Within DFT (r2SCAN), P on Si sites of the (113) twin boundary in the C54 polymorph of TiSi2 (1.4 solute atoms per nm², with a the shortest axis and c the longest) is found to have a closest P-Ti approach of 2.41 angstrom, a closest P-Si approach of 2.44 angstrom, a Bader partial charge on the P solute of -1.48 e and a Δδn (normal expansion, relative to clean GB) of 0.00 angstrom.